Calculated properties

Compound	Method	Remark	Total thermal conductivity κ<sub>tot</sub> at room temperature [W/m-K]	Electronic contribution to the thermal conductivity at room temperature [W/m-K]	κ<sub>lat</sub> at room temperature [W/m-K]
amorphous W<sub>63</sub>Ir<sub>37</sub>	DFT (r2SCAN)	a learned potential made the glass; some cells are partly ordered; this method failed its lab check	5.48	4.86	0.62
amorphous Mo<sub>79</sub>W<sub>21</sub>	DFT (r2SCAN)	a learned potential made the glass; some cells are partly ordered; this method failed its lab check	7.94	7.22	0.72
amorphous W<sub>40</sub>Ni<sub>25</sub>P<sub>25</sub>B<sub>10</sub>	DFT (r2SCAN)	a learned potential made the glass; this method failed its lab check	3.99	3.53	0.46
amorphous Ni<sub>66</sub>Hf<sub>28</sub>Si<sub>6</sub>	DFT (r2SCAN)	a learned potential made the glass; this method failed its lab check	5.03	4.50	0.53
amorphous Ni<sub>57</sub>W<sub>43</sub>	DFT (r2SCAN)	a learned potential made the glass; some cells are partly ordered; this method failed its lab check	6.00	5.43	0.57
amorphous W<sub>64</sub>Ta<sub>36</sub>	DFT (r2SCAN)	a learned potential made the glass; some cells are partly ordered; this method failed its lab check	5.79	5.16	0.62
amorphous Mo77Si23	DFT (r2SCAN)	a learned potential made the glass; this method failed its lab check	6.04	5.33	0.71
amorphous W33Ni25P25B17	DFT (r2SCAN)	a learned potential made the glass; this method failed its lab check	3.76	3.32	0.45
amorphous W<sub>62</sub>Si<sub>38</sub>	DFT (r2SCAN)	a learned potential made the glass; this method failed its lab check	4.34	3.86	0.49
amorphous Zr36Ir26Cu21Ta17	DFT (r2SCAN)	a learned potential made the glass; this method failed its lab check	4.68	4.19	0.48
amorphous Ti<sub>70</sub>Zr<sub>22</sub>Cu<sub>8</sub>	DFT (r2SCAN)	a learned potential made the glass; this method failed its lab check	4.71	3.96	0.75
amorphous Ni<sub>50</sub>B<sub>38</sub>W<sub>12</sub>	DFT (r2SCAN)	a learned potential made the glass; this method failed its lab check	4.91	4.25	0.66
amorphous Mo<sub>50</sub>Si<sub>32</sub>Ta<sub>18</sub>	DFT (r2SCAN)	a learned potential made the glass; this method failed its lab check	4.71	4.17	0.54
amorphous W<sub>72</sub>Ti<sub>28</sub>	DFT (r2SCAN)	a learned potential made the glass; some cells are partly ordered; this method failed its lab check	5.58	5.09	0.50
amorphous Ti<sub>46</sub>P<sub>24</sub>Ta<sub>15</sub>Zr<sub>15</sub>	DFT (r2SCAN)	a learned potential made the glass; this method failed its lab check	4.22	3.70	0.52
amorphous Zr<sub>78</sub>P<sub>22</sub>	DFT (r2SCAN)	a learned potential made the glass; this method failed its lab check	4.44	3.90	0.54
amorphous Ni<sub>61</sub>Si<sub>23</sub>Mg<sub>16</sub>	DFT (r2SCAN)	a learned potential made the glass; this method failed its lab check	6.62	5.88	0.73
amorphous Cu<sub>51</sub>La<sub>49</sub>	DFT (r2SCAN)	a learned potential made the glass; this method failed its lab check	5.51	5.22	0.29
amorphous Ni57Zr35Si8	DFT (r2SCAN)	a learned potential made the glass; this method failed its lab check	4.63	3.97	0.66
amorphous Zr80Ti20	DFT (r2SCAN)	a learned potential made the glass; this method failed its lab check	5.61	5.00	0.62
amorphous Ta<sub>65</sub>Ni<sub>35</sub>	DFT (r2SCAN)	a learned potential made the glass; this method failed its lab check	5.16	4.65	0.51
amorphous Zr67B19La14	DFT (r2SCAN)	a learned potential made the glass; this method failed its lab check	4.72	4.31	0.41
amorphous W<sub>57</sub>B<sub>31</sub>Mo<sub>12</sub>	DFT (r2SCAN)	a learned potential made the glass; this method failed its lab check	5.22	4.70	0.52
amorphous Mo<sub>70</sub>N<sub>30</sub>	DFT (r2SCAN)	a learned potential made the glass; some cells are partly ordered; this method failed its lab check	5.01	4.30	0.71